Simulation summary

| formula | symmetry | system | lab value | method | result |
|---|---|---|---|---|---|
| fluorite CdF$_{2}$(111) | Fm$\bar{3}$m | slab thickness = 15.9 Å | CdF2 (fluorite, Fm-3m): electron affinity = 4 eV (single crystal, photoemission yield) | PBEsol+D3(BJ) | electron affinity 5.5 eV |
| monoclinic W$_{3}$NbSe$_{2}$Te$_{6}$ | Pm | nanosheet, number of layers: 2 | - | r2SCAN+rVV10 | mean density of states in a window of roughly ±0.2 eV centred on E$_{F}$ 0.240 states/eV per atom |
| BaSi | - | (100) surface slab, t ≈ 7 Å, outermost Ba atoms replaced with La | - | r2SCAN+D4 | mean density of states in a window of roughly ±0.2 eV centred on E$_{F}$ 1.053 states/eV per atom |
| LiSn2As2 | - | (11-20) film, about 8 Å thick, with Zn for the outermost Sn | - | PBE | ionization potential 4.5 eV |